First-principles data

compound & space group & system & method & remark & result \\
\hline
In2O3 & Pbcn & +1.5% uniaxial strain along [010], other dimensions held & GGA-PBEsol & - & lowest optical phonon at the zone centre (negative if imaginary) 92.76 cm⁻¹ \\
triclinic Si3GeS4Se4 & P1 & - & HSE06 hybrid DFT & - & formation energy -0.54 eV/atom \\
Rb2CaCl2I2 & I4/mmm & - & MACE-MPA-0 (machine-learned potential) & without LO-TO splitting & highest zone-center phonon 242 cm-1 \\
trigonal AlSiP & P3m1 & uniaxially strained by -4.5% along [0001], zero transverse strain & WC & - & energy relative to the unstrained cell 23.51 meV/atom; uniaxial stress, positive in tension -8.201 GPa \\
hexagonal SrCuP & P6_3/mmc & - & GGA-PBEsol & without LO-TO splitting & highest zone-center phonon 276 cm-1 \\
cubic La2AgSi & Fm-3m & - & MS-PBEl & - & density of states within about 0.2 eV of the Fermi level 0.952 states/eV per atom; mean Fermi velocity 2.320 10⁵ m/s \\
orthorhombic Hf2TiGeO8 & Cmmm & - & r2SCAN meta-GGA & - & density 7.476 g/cm³; mean distance to the nearest neighbour 1.946 Å; lattice constant a 6.553 Å; lattice constant b 6.647 Å; lattice constant c 6.175 Å; mean distance from the Ti site to its 6 nearest neighbours 1.986 Å \\
BaInAlGe2 & P3m1 & - & r²SCAN-L & - & formation energy -0.40 eV/atom \\